First-principles data

P42/nmc tetragonal Hf0.5Zr0.5O2, Sr on 3.12% of cation sites, compensating O vacancies on 1.56% of O sites (lattice-matched to the polar phase's (001) plane under -2% biaxial strain, own minimum-energy orientation, cation disorder from a single Zr16Hf15SrO63 SQS) was studied in r²SCAN+rVV10, where its average effective coordination number of Sr equals 6.9, its average first-shell bond length of Sr equals 2.447 Å, its average effective coordination number of Hf equals 6.5, its average first-shell bond length of Hf equals 2.125 Å, its average effective coordination number of Zr equals 6.5 and its average first-shell bond length of Zr equals 2.139 Å.

Within r²SCAN+rVV10, P42/nmc tetragonal ZrO2, Sr on 6.25% of cation sites, compensating O vacancies on 3.12% of O sites (lattice-matched to the polar phase's (111) plane under -2% biaxial strain, own minimum-energy orientation, cation disorder from a single Zr30Sr2O62 SQS) (remark: the tetragonal cell is distorted, and is tetragonal only on average) is found to have an average effective coordination number of Sr of 7.8, an average first-shell bond length of Sr of 2.452 Å, an average effective coordination number of Zr of 6.7, an average first-shell bond length of Zr of 2.147 Å, an average effective coordination number of O of 3.4 and an average first-shell bond length of O of 2.157 Å.

Within r²SCAN+rVV10, polar orthorhombic (Pca21) ZrO2 with Sr on 3.12% of the cation sites and compensating vacancies on 1.56% of the O sites (clamped to the polar phase's (001) plane at +2% biaxial strain, in its own lowest orientation, one quasi-random Zr31SrO63 cell) is found to have an average effective coordination number of Sr of 6.3, an average first-shell bond length of Sr of 2.457 Å, an average effective coordination number of Zr of 6.5, an average first-shell bond length of Zr of 2.149 Å, an average effective coordination number of O of 3.3 and an average first-shell bond length of O of 2.151 Å.

P21/c HfO2 with 3.12% of the cations replaced by Sr, charge-balanced by O vacancies at 1.56% site concentration (lattice-matched to the polar phase's (111) plane under -1% biaxial strain, own minimum-energy orientation, cation disorder from a single Hf31SrO63 SQS) was studied in r²SCAN+rVV10 (remark: the monoclinic phase is strongly distorted), where its average effective coordination number of Sr equals 5.8, its average first-shell bond length of Sr equals 2.398 Å, its average effective coordination number of Hf equals 6.2, its average first-shell bond length of Hf equals 2.109 Å, its average effective coordination number of O equals 3.2 and its average first-shell bond length of O equals 2.115 Å.